First-principles data

## orthorhombic NbVO<sub>5</sub> (Pmn2<sub>1</sub>, #31), [010] axis strained by -3%, remaining dimensions unchanged
r2SCAN results
remark: doubtful
strain energy: 7.441 meV per atom

## monoclinic GeSi<sub>2</sub>O<sub>6</sub> (C2, #5), biaxial ε<sub>∥</sub> = +0.5%, (001) plane
CHGNet 0.3.0+D3(BJ) (machine-learned potential) results
strain energy: 0.135 meV per atom
average in-plane normal stress (+ tensile, − compressive): 0.317 GPa